First-principles data

Formula	Space group	Method	Result
CaPdZn2Ga intermetallic	Imm2	r²SCAN	per-atom electron population of the occupied Pd(4d) states 9.5; occupied Pd 4d band centre relative to EF -3.18 eV; per-atom electron population of the occupied Zn(3d) states 10; occupied Zn 3d band centre relative to EF -7.48 eV; per-atom electron population of the occupied Ga(4s) states 1.5; occupied Ga 4s band centre relative to EF -6.53 eV
PbNiCo3O8 (lead nickel cobalt oxide)	C2/m	r2SCAN+U	bulk modulus B 127 GPa
Y2BeO4	Pnma	r²SCAN	energy spacing of the two uppermost valence bands 0.00 eV
Ag2RuO4 (silver ruthenium oxide)	Pnma	r²SCAN	average ruthenium spin moment with its induced spin polarisation included 1.88 μ_B